When an antiparallel bilayer of CdCl2 on HfSe2 halfway between AbC AcB and AbC BaC stacking (sites lettered from the bottom, anions in capitals, strained to a common lattice) is calculated with HSE06-D3(BJ) on r²SCAN+rVV10 geometries (remark: not checked against measurements), the electrostatic potential of the top vacuum region relative to the bottom one is 45.3 mV.